The band of the antisymmetric C-H stretch of CH3 bonded to Si (4 modes per cell) at the reacting site after the step O-H* + SiMe3(NEt2) → O-SiMe2(NEt2)* + CH4 on a-SiO2 surface at a coverage of 4.1 OH/nm² (1.5 nm² cell) was studied in rev-vdW-DF2 (remark: such values missed their lab check in r2SCAN+rVV10; one small patch, and a learned potential made the glass; the product may have lower forms), where its harmonic freq. (intensity-weighted avg.) equals 3016 1/cm.
A Ni substitutional on Ir in IrAl (Pm-3m) was studied in PBEsol on r2SCAN geometries (remark: not checked against measurements; may not be converged with the cell's size), where its Ni impurity formation energy, referenced to bulk Ni and bulk Ir equals 0.51 eV.